Formula	Functional	Internal Cl-Si bond length of the adsorbate [angstrom]	Internal Si-Br bond length of the adsorbate [angstrom]
SiBr2Cl2 adsorbed on the (10-12) facet of NbSi2 with Si as the terminating layer	rev-vdW-DF2	2.04	2.21